hybrid DFT (HSE06) run on SrV8O20 [P2, #3] finished: formation energy = -2.51 eV per atom
DFT (PBE) run on Tl3TaS4 [Pmn21] finished: formation energy = -0.68 eV per atom
DFT (r2SCAN) run on NbPtB [Pnma] finished: formation energy = -0.64 eV per atom
DFT (r2SCAN) run on FeRhF6 [R-3, #148] finished: formation energy = -2.20 eV per atom
DFT (r2SCAN) run on Cu2O [Fd-3m, #227] finished: formation energy = -0.27 eV per atom; vs measured: Cu2O (cuprite, Pn-3m): formation enthalpy -168.6 kJ/mol (298 K)
DFT (PBE) run on SrTl2 [P63/mmc, #194] finished: formation energy = -0.34 eV per atom
DFT (r2SCAN) run on Rb3YF6 [I4/mmm, #139] finished: formation energy = -3.46 eV per atom
DFT (r2SCAN) run on Mn2CoAs [I41/amd, #141] finished: formation energy = -0.28 eV per atom
DFT (r2SCAN) run on KBa2TaO5 [P4/nmm, #129] finished: formation energy = -2.89 eV per atom
DFT (r2SCAN) run on CeAuSn [F-43m, #216] finished: formation energy = -0.89 eV per atom
r²SCAN+rVV10 run on NbReO4Cl4 [C2, #5] finished: formation energy = -1.70 eV per atom
r²SCAN+rVV10 run on La6Te2SI6 [P-31m, #162] finished: formation energy = -1.83 eV per atom